Computed values

An O atom (bonded to 2 In and 2 Zn; 2.72 Å from the defect) at an O vacancy holding one H (charge -1; as H on metal; the missing O was bonded to 4 In; nearest metals In at 2.0 Å, In at 2.2 Å, In at 2.3 Å, In at 2.6 Å and Zn at 3.5 Å) in amorphous In-Zn mixed oxide with a molar In-to-Zn ratio of 2:1 was studied in DFT-r2SCAN (remark: not checked against measurements; a learned potential made the glass; it may ionize in a larger cell; metals trap two of the electrons, and in HSE06 such forms are almost never as stable as charge +1; without the cell's charged background, about 0.2 eV higher per unit of positive charge; with the core hole its sign may differ), where its initial-state O 1s binding-energy shift (relative to its element's mean in the defect-free film) equals -0.17 eV and its initial-state O 1s binding-energy shift (relative to the same atom without the defect) equals 0.04 eV. Within DFT-r2SCAN, an O atom (bonded to 4 In; 3.17 Å from the defect) at an O vacancy holding one H (charge +1; as H on metal; the missing O was bonded to 3 In and 1 Zn; nearest metals Zn at 1.8 Å, In at 2.2 Å, In at 2.3 Å, In at 2.8 Å and In at 2.9 Å) in amorphous In-Zn mixed oxide with a molar In-to-Zn ratio of 1:1 (remark: not checked against measurements; a learned potential made the glass; without the cell's charged background, about 0.2 eV higher per unit of positive charge; with the core hole its sign may differ) is found to have an initial-state O 1s binding-energy shift (relative to its element's mean in the defect-free film) of 0.37 eV and an initial-state O 1s binding-energy shift (relative to the same atom without the defect) of 0.12 eV. An O atom (bonded to 1 In and 3 Zn; 3.16 Å from the defect) at an O vacancy (charge 0; the missing O was bonded to 1 In and 3 Zn; nearest metals Zn at 1.6 Å, Zn at 1.8 Å, Zn at 1.8 Å, In at 2.6 Å and Zn at 3.1 Å) in amorphous In-Zn mixed oxide with a molar In-to-Zn ratio of 1:3 was studied in DFT-r2SCAN (remark: not checked against measurements; a learned potential made the glass; with the core hole its sign may differ), where its initial-state O 1s binding-energy shift (relative to its element's mean in the defect-free film) equals -0.21 eV and its initial-state O 1s binding-energy shift (relative to the same atom without the defect) equals 0.11 eV. An O atom (bonded to 2 Ga and 1 Zn; 2.88 Å from the defect) at an O vacancy (charge 0; the missing O was bonded to 1 Ga and 2 Zn; nearest metals Ga at 1.5 Å, Zn at 1.7 Å, Zn at 2.2 Å, Zn at 3.1 Å and Zn at 3.2 Å) in amorphous In-Ga-Zn oxide (In:Ga:Zn = 1:1:4) was studied in DFT-r2SCAN (remark: not checked against measurements; a learned potential made the glass; with the core hole its sign may differ), where its initial-state O 1s binding-energy shift (relative to its element's mean in the defect-free film) equals 0.04 eV and its initial-state O 1s binding-energy shift (relative to the same atom without the defect) equals -0.23 eV. Within DFT-r2SCAN, an O atom (neighbours Ga at 1.88 Å (which has 4 O), Ga at 1.93 Å (4 O), Ga at 1.95 Å (4 O); 2.36 Å from the defect) at an O vacancy holding one H (charge +1; as H on metal; the missing O was bonded to 2 In and 2 Ga; nearest metals Ga at 2.1 Å, In at 2.2 Å, Ga at 2.4 Å, In at 2.9 Å and In at 3.4 Å) in amorphous In-Ga oxide (In:Ga = 1:1) (remark: not checked against measurements; a learned potential made the glass; the structure isn't a minimum in HSE06; without the cell's charged background, about 0.2 eV higher per unit of positive charge; with the core hole its sign may differ) is found to have an initial-state O 1s binding-energy shift (relative to its element's mean in the defect-free film) of 1.23 eV and an initial-state O 1s binding-energy shift (relative to the same atom without the defect) of 1.07 eV. Within DFT-r2SCAN, an O atom (bonded to 1 In and 3 Zn; 2.73 Å from the defect) (the lower in shift of 2 such) at interstitial H (charge -1; as H on metal; nearest metals Zn at 1.6 Å, Zn at 1.9 Å, Zn at 2.1 Å, Zn at 3.0 Å and Zn at 3.1 Å) in amorphous In-Zn mixed oxide with a molar In-to-Zn ratio of 1:5 (remark: not checked against measurements; a learned potential made the glass; usually not the lowest form at this charge; without the cell's charged background, about 0.2 eV higher per unit of positive charge; with the core hole its sign may differ) is found to have an initial-state O 1s binding-energy shift (relative to its element's mean in the defect-free film) of -0.06 eV and an initial-state O 1s binding-energy shift (relative to the same atom without the defect) of -0.30 eV. Within DFT-r2SCAN, an O atom (of a hydroxyl; neighbours Ga at 1.84 Å (which has 4 O), In at 2.10 Å (6 O); H at 0.987 Å; 0.99 Å from the defect) at interstitial H (charge -1; as a hydroxyl; nearest metals Ga at 2.2 Å, In at 2.6 Å, Ga at 2.8 Å, Ga at 2.8 Å and Ga at 3.1 Å) in amorphous In-Ga oxide (In:Ga = 1:5) (remark: not checked against measurements; a learned potential made the glass; metals trap two of the electrons, and in HSE06 such forms are almost never as stable as charge +1; includes a lasting rearrangement of the glass; without the cell's charged background, about 0.2 eV higher per unit of positive charge; with the core hole its sign may differ) is found to have an initial-state O 1s binding-energy shift (relative to its element's mean in the defect-free film) of -0.13 eV and an initial-state O 1s binding-energy shift (relative to the same atom without the defect) of 0.27 eV. Within DFT-r2SCAN, an O atom (bonded to 2 Ga and 1 Zn; 2.49 Å from the defect) at an O vacancy (charge +2; the missing O was bonded to 3 Ga and 1 Zn; nearest metals Zn at 2.3 Å, Ga at 2.4 Å, Ga at 2.5 Å, Ga at 2.6 Å and Ga at 3.2 Å) in amorphous Ga-Zn oxide (Ga:Zn = 5:1) (remark: not checked against measurements; a learned potential made the glass; includes a lasting rearrangement of the glass; without the cell's charged background, about 0.2 eV higher per unit of positive charge; with the core hole its sign may differ) is found to have an initial-state O 1s binding-energy shift (relative to its element's mean in the defect-free film) of 0.28 eV and an initial-state O 1s binding-energy shift (relative to the same atom without the defect) of 0.18 eV.